Computed values

Within DFT (PBEsol), a (110) film of HfPd2Sn (about 9 Å thick, with Zr for the outermost Hf) is found to have a density of states within about 0.2 eV of the Fermi energy of 0.654 states/eV per atom.

Sc3As2S (010) (Immm) (10.7 Å film) was studied in mBEEF (remark: doubtful), where its density of states within about 0.2 eV of the Fermi energy equals 0.255 states/eV per atom.

intermetallic Ti2Ni2Ga (100) (P4/mbm) (10.0 Å film) was studied in r2SCAN meta-GGA, where its density of states within about 0.2 eV of the Fermi energy equals 0.954 states/eV per atom.

intermetallic MgSc3Ni2 (P4/mmm) was studied in MVS, where its density of states within about 0.2 eV of the Fermi energy equals 0.636 states/eV per atom.